rhombohedral Ti2InN in R3m, rhombohedral, neutral B at an interstitial site, 28 atoms per supercell by DFT-LDA => density of electronic states g(E) within roughly 0.4 eV on either side of the Fermi level 0.531 states/eV per atom
tetragonal Ta2NbMo5(100) surface in I4/mmm, tetragonal, 9.0-Å-thick slab by r2SCAN meta-GGA => surface energy σ 2.91 J/m2
monoclinic In6AsSb5 in C2, monoclinic by HSE06 hybrid DFT => calculated largest gap near EF 0.235 eV, calculated ε(lowest unoccupied) − ε(highest occupied) 0.235 eV
monoclinic Au3Cu7 in C2/m, monoclinic by r2SCAN-L (remark: doubtful: it includes the strain energy of another functional's geometry) => formation energy -0.01 eV per atom
rhombohedral Mg2RuGa3 in R-3m, rhombohedral, neutral Ga antisite on the Ru site, 24-atom simulation cell, with respect to the elemental phases by DFT-LDA (remark: doubtful: it includes the strain energy of another functional's geometry) => E_f 1.79 eV
monoclinic Ca2Ag3In2 in C2/m, monoclinic by r2SCAN meta-GGA => minimum nearest-neighbour distance 2.831 Å
SrNi4O8 in R-3m, N substituting for Ni (site 1 of 2), 25% N by DFT (PBEsol) => density of electronic states g(E) within roughly 0.4 eV on either side of the Fermi level 0.418 states/eV per atom, electron spin polarization in an energy window around EF 33.22 %, net spin magnetisation per cell 3 μB, maximum local spin moment 1.597 μB
ZrNiSi in Pnma, neutral Si vacancy, 24-atom cell by r2SCAN meta-GGA => average outward breathing displacement of the defect's nearest neighbours -0.029 Å, maximum host-atom displacement 0.152 Å
rhombohedral V3W3Ge2 in R32, rhombohedral by PET-OMat-S (machine-learned potential) => lowest Γ-point phonon frequency excluding acoustic modes (imaginary reported as negative) 112.3 cm-1
Cr2As in P4/nmm, (001) surface, 6.2 Å film by TASK => density of electronic states g(E) within roughly 0.2 eV on either side of the Fermi level 0.880 states/eV per atom, electron spin polarization in an energy window around EF 58.40 %, maximum local spin moment 3.569 μB
pyrite-type platinum diphosphide, substitutional Co on the Pt site, site fraction 1/8 by r2SCAN meta-GGA => calculated largest gap near EF 1.183 eV, calculated ε(lowest unoccupied) − ε(highest occupied) 0.000 eV
Pd6AuIn8 in R-3 by HISS => density of electronic states g(E) within roughly 0.4 eV on either side of the Fermi level 0.304 states/eV per atom
cubic Ca2PtAu in Fm-3m, cubic, substitutional Na on the Ca site, site fraction 1/16 by DFT (PBEsol) => density of electronic states g(E) within roughly 0.4 eV on either side of the Fermi level 0.417 states/eV per atom
monoclinic HfZr4TiN6 in Pm, monoclinic, neutral N vacancy (next to 2 Hf, 1 Ti and 3 Zr), 24 atoms per supercell by r2SCAN meta-GGA => density of electronic states g(E) within roughly 0.4 eV on either side of the Fermi level 0.354 states/eV per atom
α-elemental tin by BEEF-vdW => density of electronic states g(E) within roughly 0.4 eV on either side of the Fermi level 0.086 states/eV per atom
monoclinic Ag2CuIn4(001) surface in C2/m, monoclinic, 16.2-Å-thick slab by HSE12s (remark: doubtful: it includes the strain energy of another functional's geometry) => surface energy σ 0.64 J/m2
tetragonal Ti8CO4 in P-4m2, tetragonal by HISS => density of electronic states g(E) within roughly 0.4 eV on either side of the Fermi level 0.432 states/eV per atom
Fe5Pt4Pd in P2/m, (110) surface, 6.9 Å film by r2SCAN meta-GGA => surface energy σ 2.19 J/m2
trigonal Mg2SeTe(11-20) surface in P3m1, trigonal, 11.0-Å-thick slab by HISS => calculated min. direct gap 3.639 eV
tetragonal Pt2Co2SiGe in P4mm, tetragonal, substitutional Ga on the Si site, site fraction 1/4 by AM05 (remark: doubtful: it includes the strain energy of another functional's geometry) => substitutional energy 1.47 eV
tetragonal VW2Si6 in I4/mmm, tetragonal, substitutional Nb on the vanadium site, site fraction 1/4 by r2SCAN meta-GGA => lattice constant a 3.194 Å, lattice parameter c 23.48 Å, average of the 10 shortest interatomic distances from the doping site 2.627 Å, ΔV_atom/V_atom 1.300 %
YSc2InN4 in Cmmm, Cd substituting for In, 1 in 6 by TASK => net spin magnetisation per cell 1 μB, maximum local spin moment 0.130 μB
alpha-MoB2 in P6/mmm, Zn substituting for Mo, 1 in 8 by DFT (PBEsol) => substitutional energy 1.91 eV
tetragonal Ti2Mn8AlGa in P-4m2, tetragonal by DFT (PBEsol) => calculated band-gap energy 0.00 eV
Ag2GeS3 in Cc, (010) surface, 12.1 Å film by r2SCAN+D3(BJ)-ATM => valence band maximum below the vacuum level 5.98 eV
monoclinic In4HgTe3(010) surface in P2/c, monoclinic, 8.7-Å-thick slab by DFT (PBEsol) => work function 4.60 eV
orthorhombic LaSn(001) surface in Cmcm, orthorhombic, 6.6-Å-thick slab by r2SCAN+SOC => work function 3.03 eV
rhombohedral Sc4Rh2CoZn in R-3m, rhombohedral, substitutional La on the Sc site (next to 1 Co, 4 Rh, 6 Sc and 3 Zn), site fraction 1/16 by r2SCAN+SOC => substitutional energy 1.33 eV
tetragonal La3Zn2Al(110) surface in P4/mmm, tetragonal, 7.8-Å-thick slab by optB88-vdW => calculated band-gap energy 0.00 eV
Mn2Ga2Sn, (0001) film, about 15 Å thick (on the ordered crystal's own axes), with Cd for the outermost Ga by r2SCAN meta-GGA => net spin moment 1.18 μB/atom
AuAl2 (gold dialuminide), (311) film, thickness ≈ 13 Å, Sn substituted for the outermost Al by r2SCAN meta-GGA => density of electronic states g(E) within roughly 0.2 eV on either side of the Fermi level 0.363 states/eV per atom
tetragonal ZrIr2In in P4/mmm, tetragonal, neutral Zr vacancy, 32-atom simulation cell, with respect to the elemental phases by HSE06 hybrid DFT (remark: doubtful: it includes the strain energy of another functional's geometry) => E_f 3.22 eV